KLiNb2S6 [R32, No. 155] by MACE-MPA-0 (machine-learned potential) (remark: without LO-TO splitting) => highest zone-center phonon frequency 389 cm-1
FeNbO2Se2 [Cmmm] by CHGNet 0.3.0 (machine-learned potential) (remark: not the ground state; without LO-TO splitting) => highest zone-center phonon frequency 675 cm-1
AgIn [C2/m, No. 12] by DFT-PBEsol (remark: without LO-TO splitting) => highest zone-center phonon frequency 161 cm-1
TaReB4 [P-6m2] by SevenNet-l3i5 (machine-learned potential) (remark: without LO-TO splitting) => highest zone-center phonon frequency 915 cm-1